DFT results

r²SCAN gives orthorhombic La4Co2Ag (No. 63) a shear modulus of 14.0 GPa, a Young's modulus of 37.8 GPa, a Poisson ratio of 0.35, a density of 6.98 g/cm³, a hydrostatic bulk modulus of 42.2 GPa and a universal anisotropy index of 0.37.

r²SCAN gives Mg14AlSi (Amm2) a volume of 21.4 Å³ per atom.

r2SCAN+U gives La4CuNiO8 (C2/m) a nearest neighbours (Cu–O) of 1.89 Å, a nearest neighbours (Ni–O) of 1.93 Å and a nearest neighbours (La–O) of 2.28 Å.

r2SCAN+rVV10 predicts that monoclinic YCu2Te3 (No. 12) has an elastic constant (C44) of 13.7 GPa, an elastic constant (C55) of 12.6 GPa, an elastic constant (C66) of 15.2 GPa, an elastic constant (C15) of 10.0 GPa, an elastic constant (C25) of 1.7 GPa and an elastic constant (C35) of 3.1 GPa.